DFT results

According to HSE06, Hf on Si's site next to Mg on Si's site in α-quartz SiO2 (space group P3221) (charge -1, spin 1/2, about C1 symmetry, nucleus: Mg with 4 O at 1.83 to 2.03 Å, part of the defect, 2.03 Å from the atom with the most spin) (remark: HSE06, which gave the structure, may spread the hole too far; the isotropic part lacks core polarization) has a ²⁵Mg isotropic hyperfine coupling constant of 3.54 MHz and a ²⁵Mg axial hyperfine parameter b (A∥ = a + 2b) of -0.27 MHz.